First-principles data

Compound; Symmetry; Case; Method; Calculated band gap [eV]
BaPbAsBr; Pmm2; on the lattice of BaPbAsI; GW (G0W0@PBE); 0.93